Calculated properties

At the CCSD(T)//ωB97X-D3(BJ) level, electron-attachment-induced SH loss from gas-phase V(SH)$_3$ giving V(SH)$_2$⁻ (remark: not checked against measurements; some of this molecule's thresholds have a large triples correction) shows a thermodynamic threshold energy at 0 K of 1.39 eV.

At the B2GP-PLYP-D3(BJ)//ωB97X-D3(BJ) level, the gas-phase DEA reaction WCl(NH$_2$) + e⁻ → W(NH$_2$) + Cl⁻ (remark: not checked against measurements; a ground state's spin is unsure) shows a thermodynamic threshold energy at 0 K of 1.11 eV.

According to CCSD(T)//ωB97X-D3(BJ), the gas-phase DEA reaction CoH$_2$Cl + e⁻ → CoH$_2$ + Cl⁻ (remark: not checked against measurements; some of this molecule's thresholds have a large triples correction; a ground state's spin is unsure; a species has a lower, rearranged form) has a thermodynamic threshold energy at 0 K of -0.91 eV.

At the PBE0-D3(BJ)//ωB97X-D3(BJ) level, the gas-phase ion-pair dissociation e⁻ + ReO$_2$H → Re(O)H⁺ + O⁻ + e⁻ (remark: not checked against measurements; a ground state's spin is unsure) shows a thermodynamic threshold energy at 0 K of 13.95 eV.

At the B2GP-PLYP-D3(BJ)//ωB97X-D3(BJ) level, the gas-phase DEA reaction MoClBr$_2$ + e⁻ → MoBr$_2$ + Cl⁻ (remark: not checked against measurements) shows a thermodynamic threshold energy at 0 K of 0.47 eV.

According to r²SCAN-D4//ωB97X-D3(BJ), the process SeOCl$_2$(g) + e⁻ → SeCl$_2$(g) + O⁺(g) + 2e⁻ (remark: not checked against measurements) has a thermodynamic threshold energy at 0 K of 17.66 eV.

According to CCSD(T)//ωB97X-D3(BJ), the gas-phase dissociative electron attachment e⁻ + SH(OiPr) → SH⁻ + OiPr (remark: not checked against measurements) has a thermodynamic threshold energy at 0 K of 0.37 eV.

At the PBE0-D3(BJ)//ωB97X-D3(BJ) level, dissociative electron ionisation of isolated Ru(O$_2$CH)$_3$ (products: Ru(O$_2$CH)$_2$, rearranged O$_2$CH⁺, 2 e⁻) (remark: not checked against measurements) shows a thermodynamic threshold energy at 0 K of 10.79 eV.

According to ωB97M-V//ωB97X-D3(BJ), the gas-phase DEA reaction InHF + e⁻ → InH + F⁻ (remark: not checked against measurements) has a thermodynamic threshold energy at 0 K of 0.25 eV.

At the B2GP-PLYP-D3(BJ)//ωB97X-D3(BJ) level, the reaction GeH$_2$F$_2$(g) + e⁻ → GeHF$_2$⁺(g) + H(g) + 2e⁻ (remark: not checked against measurements) shows a thermodynamic threshold energy at 0 K of 12.44 eV.

At the B2GP-PLYP-D3(BJ)//ωB97X-D3(BJ) level, the gas-phase dissociative ionization e⁻ + SnCl3(NCO) → SnCl3 + NCO⁺ + 2 e⁻ (remark: not checked against measurements) shows a thermodynamic threshold energy at 0 K of 15.30 eV.

At the PBE0-D3(BJ)//ωB97X-D3(BJ) level, the H-loss channel forming ZnF⁻ in DEA to gaseous ZnHF (remark: not checked against measurements) shows a thermodynamic threshold energy at 0 K of 1.44 eV.

At the r²SCAN-D4//ωB97X-D3(BJ) level, the O$_2$CH⁻ + Fe(O$_2$CH) fragmentation channel in DEA to gaseous Fe(O$_2$CH)$_2$ (remark: not checked against measurements; a ground state's spin is unsure) shows a thermodynamic threshold energy at 0 K of 1.41 eV.

According to r²SCAN-D4//ωB97X-D3(BJ), the gas-phase ion-pair dissociation e⁻ + YCl$_3$(AsH$_3$) → YCl$_2$(AsH$_3$)⁺ + Cl⁻ + e⁻ (remark: not checked against measurements) has a thermodynamic threshold energy at 0 K of 7.70 eV.

At the B2GP-PLYP-D3(BJ)//ωB97X-D3(BJ) level, the gas-phase ion-pair formation e⁻ + BBr3(PMe3) → BBr2(PMe3)⁺ + Br⁻ + e⁻ (remark: not checked against measurements) shows a thermodynamic threshold energy at 0 K of 6.10 eV.

At the B2GP-PLYP-D3(BJ)//ωB97X-D3(BJ) level, the gas-phase ion-pair dissociation e⁻ + CCl$_2$BrI → CCl$_2$I⁺ + Br⁻ + e⁻ (remark: not checked against measurements) shows a thermodynamic threshold energy at 0 K of 6.70 eV.

According to PBE0-D3(BJ)//ωB97X-D3(BJ), the gas-phase dissociative electron attachment e⁻ + TiF3(NMe2) → TiF2(NMe2) + F⁻ (remark: not checked against measurements) has a thermodynamic threshold energy at 0 K of 2.49 eV.

According to r²SCAN-D4//ωB97X-D3(BJ), the gas-phase dissociative electron attachment e⁻ + SbH2Me → SbHMe + H⁻ (remark: not checked against measurements) has a thermodynamic threshold energy at 0 K of 2.05 eV.

According to PBE0-D3(BJ)//ωB97X-D3(BJ), the gas-phase dissociative electron attachment e⁻ + GeH2(OMe)2 → GeH2(OMe) + OCH3⁻ (remark: not checked against measurements) has a thermodynamic threshold energy at 0 K of 2.28 eV.

According to r²SCAN-D4//ωB97X-D3(BJ), the ionizing electron–Sc(SiH$_3$)Cl$_2$ collision in the gas phase that yields the ScCl$_2$ cation, a neutral SiH$_3$ fragment and 2 free electrons (remark: not checked against measurements) has a thermodynamic threshold energy at 0 K of 9.25 eV.

At the B2GP-PLYP-D3(BJ)//ωB97X-D3(BJ) level, the gas-phase dissociative electron attachment e⁻ + SnMe3(SiMe3) → SnMe2(SiMe3) + CH3⁻ (remark: not checked against measurements) shows a thermodynamic threshold energy at 0 K of 2.86 eV.

At the PBE0-D3(BJ)//ωB97X-D3(BJ) level, the gas-phase dissociative ionization e⁻ + SiH2(NHtBu)2 → SiH(NHtBu)2 + H⁺ + 2 e⁻ (remark: not checked against measurements) shows a thermodynamic threshold energy at 0 K of 17.39 eV.

According to r²SCAN-D4//ωB97X-D3(BJ), the gas-phase DEA reaction BiCl$_3$ + e⁻ → BiCl$_2$ + Cl⁻ (remark: not checked against measurements) has a thermodynamic threshold energy at 0 K of -0.44 eV.

At the ωB97M-V//ωB97X-D3(BJ) level, the gas-phase ion-pair dissociation e⁻ + RuI(CO)$_3$ → Ru(CO)$_3$⁺ + I⁻ + e⁻ (remark: not checked against measurements) shows a thermodynamic threshold energy at 0 K of 6.81 eV.

At the ωB97M-V//ωB97X-D3(BJ) level, the F-loss channel forming GaBr⁻ in DEA to gaseous GaFBr (remark: not checked against measurements) shows a thermodynamic threshold energy at 0 K of 2.80 eV.

According to r²SCAN-D4//ωB97X-D3(BJ), the gas-phase ion-pair formation e⁻ + WF2Cl → WFCl⁺ + F⁻ + e⁻ (remark: not checked against measurements) has a thermodynamic threshold energy at 0 K of 10.52 eV.

According to CCSD(T)//ωB97X-D3(BJ), the gas-phase dissociative electron attachment e⁻ + SiHClBrI → SiClBrI + H⁻ (remark: not checked against measurements) has a thermodynamic threshold energy at 0 K of 3.02 eV.

According to ωB97M-V//ωB97X-D3(BJ), the gas-phase ion-pair formation e⁻ + InMe(tBu) → InMe⁻ + tBu⁺ + e⁻ (remark: not checked against measurements) has a thermodynamic threshold energy at 0 K of 7.16 eV.

According to CCSD(T)//ωB97X-D3(BJ), the gas-phase ion-pair formation e⁻ + Be(OH)2 → Be(OH)⁺ + OH⁻ + e⁻ (remark: not checked against measurements) has a thermodynamic threshold energy at 0 K of 12.40 eV.

According to r²SCAN-D4//ωB97X-D3(BJ), the gas-phase dissociative electron attachment e⁻ + LaH2(NH2) → LaH2 + NH2⁻ (remark: not checked against measurements) has a thermodynamic threshold energy at 0 K of 3.44 eV.

According to ωB97M-V//ωB97X-D3(BJ), the gas-phase ion-pair dissociation e⁻ + GeF$_3$Cl → GeF$_2$Cl⁺ + F⁻ + e⁻ (remark: not checked against measurements) has a thermodynamic threshold energy at 0 K of 11.25 eV.

At the PBE0-D3(BJ)//ωB97X-D3(BJ) level, the gas-phase dissociative electron attachment e⁻ + GeF4(SMe2) → GeF3(SMe2) + F⁻ (remark: not checked against measurements) shows a thermodynamic threshold energy at 0 K of 1.63 eV.